DFT results

Mg2TiB6 in C2/m by MACE-MPA-0 (machine-learned potential) => bulk modulus 198 GPa
TlAlSb2 in P-4m2 by LDA => bulk modulus 47 GPa
MgKSb in No. 129, in the KMgBi lattice by RPBE => bulk modulus 13 GPa
Si8CGe7 in No. 5 by PET-MAD-S 1.6 (machine-learned potential) => bulk modulus 89 GPa
NbHfCSi in No. 160 by PET-OMAD-S (machine-learned potential) => bulk modulus 168 GPa
V2TiLiO6 in No. 8 by PET-OMat-S (machine-learned potential) => bulk modulus 79 GPa
Zn3PbSeSTe2 in No. 8 by PET-OMat-S (machine-learned potential) => bulk modulus 36 GPa
AlB2 in No. 191, in the MgB2 lattice by LDA => bulk modulus 113 GPa [observed: unstrained AlB2 (P6/mmm): bulk modulus 170 GPa]
AlGaIn2P4 in No. 156 by PBE => bulk modulus 68 GPa
In3PNSb in No. 44 by MACE-MPA-0 (machine-learned potential) => bulk modulus 66 GPa
InN in No. 216 by r2SCAN => bulk modulus 139 GPa [observed: InN (wurtzite, P63mc): bulk modulus 144 GPa (X-ray diffraction)]
SnHf2SiO8 in No. 119 by MACE-MPA-0+D3(BJ) (machine-learned potential) => bulk modulus 206 GPa
Nb3HfO8 in No. 47 by SevenNet-l3i5 (machine-learned potential) => bulk modulus 224 GPa
B2 RuZr in No. 221 by PBE => bulk modulus 183 GPa
Ni3N4 in No. 227, in the Ni3O4 lattice by PET-OMAD-S (machine-learned potential) => bulk modulus 198 GPa
TaAs in No. 194 by PBE => bulk modulus 172 GPa
LuInAl2O6 in Cm by MACE-MPA-0+D3(BJ) (machine-learned potential) => bulk modulus 148 GPa
t-Se by r2SCAN+D4 (remark: doubtful: it relaxed to a cell whose proportions differ from the given one's by over 8%) => bulk modulus 18 GPa [observed: bulk modulus 9.1 GPa (hexagonal, 298 K)]
HfGeO4 in No. 65 by SevenNet-0 (machine-learned potential) => bulk modulus 206 GPa [observed: HfGeO4 (I41/a): bulk modulus 242 GPa]
Al2Pt in No. 140 by PET-OMat-S (machine-learned potential) => bulk modulus 138 GPa
MoWS2Te2 in No. 187 by rev-vdW-DF2 => bulk modulus 51 GPa
Ni5PdFeRe in No. 123 by MACE-MPA-0 (machine-learned potential) => bulk modulus 204 GPa
Ni5Pd4Fe2Mn in No. 99 by PET-OMat-S (machine-learned potential) => bulk modulus 123 GPa
NbW5 in Cmmm by PBEsol => bulk modulus 296 GPa
Al2InScN4 in No. 10 by PBEsol => bulk modulus 223 GPa
CsPbClI2 in Pmmm by PBEsol => bulk modulus 18 GPa
In2Pt in No. 225 by r2SCAN => bulk modulus 107 GPa
marcasite-type RuSb2 in Pnnm by r2SCAN => bulk modulus 127 GPa
Al8Pd4Th in No. 139, in the ThCu4Al8 lattice by r2SCAN => bulk modulus 177 GPa
Cu3Au-type Zn3Ti by PET-OMAD-S (machine-learned potential) => bulk modulus 92 GPa
AlSc2N3 in No. 164 by LDA => bulk modulus 234 GPa
rocksalt AlN by LDA => bulk modulus 267 GPa [observed: bulk modulus 221 GPa (rock-salt, high-pressure phase, zero-pressure value, energy-dispersive XRD)]